[PBEsol] orthorhombic Sc2Ta2Al3 (Cmmm): unit-cell edge length a = 5.230 Å, b = 9.058 Å, c-axis lattice parameter = 5.265 Å